Task: estimate the r2SCAN+rVV10 result for monoclinic BiNbO$_6$Sr$_2$ (space group No. 12).
Answer: volume 14.6 Å³ per atom

Task: estimate the PET-MAD-S 1.6 (machine-learned potential) result for orthorhombic Al$_2$As$_3$In (space group No. 44) (biaxially strained by -2.4% in the (001) plane).
Answer: volume 24.0 Å³ per atom